First-principles data

F-passivated 2×1 Si(100) surface with each dimer atom capped by a single F, one impact of a neutral 25 eV Xe atom, impinging normally, impact parameters 1.31 Å (Si, 2.5 Å below the top) and 0.63 Å (Si, 3.9 Å below the top), slab 0 K, depth below the host's uppermost atom, negative if above by r2SCAN molecular dynamics (remark: one trajectory, not a mean) => kinetic energy of the projectile (at 675.1 fs) 0.01 eV
pristine (-111) facet of m-HfO2, one impact of a neutral 25 eV N atom, impacting along the normal, in-plane distances 0.80 Å from O (1.2 Å below the top) and 1.59 Å from Hf (1.2 Å below the top), at 0 K, when the force on the projectile peaks by r2SCAN molecular dynamics (remark: the total energy wasn't well conserved; one trajectory, not a mean) => kinetic energy of the projectile 13.86 eV